crystal	system	functional	principal ¹³C hyperfine value (smallest in size) [MHz]	principal ¹³C hyperfine value (middle in size) [MHz]	principal ¹³C hyperfine value (largest in size) [MHz]	core-polarization part of the isotropic ¹³C hyperfine coupling [MHz]
4H-silicon carbide	defect pair of a C antisite on the Si site and a Sc-on-Si substitution (CSi–ScSi), 4H polytype, charge 0, spin 1/2, on the hexagonal site of Si and the quasi-cubic site of Si, about Cs symmetry, nucleus: C with 3 C at 1.41 to 1.55 Å, part of the defect, 2.74 Å from the atom with the most spin	HSE06	4.20	10.2	10.7	3.89